{"formula": "(10-11) hexagonal La2RhAl3 surface", "sg": "P63/mmc", "case": "half a layer of Rh termination above 2 Al", "xc": "r2SCAN meta-GGA", "surface energy [J/m2]": 1.23}
{"formula": "(010) orthorhombic CuHg2InS4 surface", "sg": "Pmn21", "case": "2 Hg termination above 2 S", "xc": "r2SCAN meta-GGA", "surface energy [J/m2]": 0.25}